Calculated properties

tetragonal Ba2MoO4(0 0 1) [#139], thickness t = 6.7 Å by LDA (remark: doubtful: it includes the strain energy of another functional's geometry) -> surface energy σ 0.6 J/m²
tetragonal CuTaTi(1 0 0) [#129], thickness t = 8.0 Å by optB88-vdW (remark: doubtful: it includes the strain energy of another functional's geometry) -> surface energy σ 2.3 J/m²
lacunar spinel GaS8Ti4(0 0 1), thickness t = 14.8 Å by MS-B86bl (remark: doubtful: it includes the strain energy of another functional's geometry) -> surface energy σ 0.2 J/m²
MnIr2Ni6 [P-1], (100) surface, 8.6 Å film by r2SCAN (remark: not the ground state) -> surface energy σ 2.7 J/m²
tetragonal AlAu2LaZn(1 0 0) [#119], thickness t = 8.4 Å by PET-OMAD-S (machine-learned potential) -> surface energy σ 1.1 J/m²
hexagonal Al3Ge2Hf3Pt(10-10) [#189], thickness t = 17.6 Å by PBEsol -> surface energy σ 1.5 J/m²
tetragonal Al3NiPtRh(1 1 0) [#99], thickness t = 4.1 Å by r2SCAN -> surface energy σ 1.7 J/m²
orthorhombic Al6Co5Ru(0 1 0) [#65], thickness t = 12.1 Å by PBEsol -> surface energy σ 2.6 J/m²
orthorhombic AuBa2Se(0 0 1) [#59], thickness t = 9.4 Å by SOGGA (remark: doubtful: it includes the strain energy of another functional's geometry) -> surface energy σ 0.6 J/m²
rhombohedral H3LiMg(11-20) [#148], thickness t = 9.9 Å by HSE06 -> surface energy σ 0.6 J/m²
tetragonal Hf5Zn(1 1 0) [#123], thickness t = 6.7 Å by LDA (remark: doubtful: it includes the strain energy of another functional's geometry) -> surface energy σ 2.0 J/m²
trigonal InSbSn(11-20) [#156], thickness t = 8.6 Å by HSE06 (remark: doubtful: it includes the strain energy of another functional's geometry) -> surface energy σ 0.4 J/m²
cubic GeIrMnRu(1 1 0) [#216], thickness t = 4.2 Å by PET-OMat-S (machine-learned potential) -> surface energy σ 1.7 J/m²
MgYPd4Sn2 [R-3m], (11-20) surface, 4.6 Å film by PET-OMAD-S (machine-learned potential) -> surface energy σ 0.9 J/m²
orthorhombic HfMn2O8W(0 1 0) [#65], thickness t = 7.0 Å by HSEsol (remark: not the ground state; doubtful: it includes the strain energy of another functional's geometry) -> surface energy σ 0.3 J/m²
rhombohedral Ga2PdSc4Zn(11-20) [#166], thickness t = 11.7 Å by SevenNet-0 (machine-learned potential) -> surface energy σ 1.0 J/m²